We ran DFT (r2SCAN) on an In atom (bonded to 6 O at 2.09 to 2.41 Å) in InGaZnO4 in a low-density amorphous state at 5.53 g/cm³ (defect-free, quenched sample 2) (remark: such values missed their lab check, which had only other elements; a learned potential made the glass) and found that its quadrupole coupling constant C_Q of ¹¹⁵In is 52 MHz and its quadrupole asymmetry parameter η is 0.69.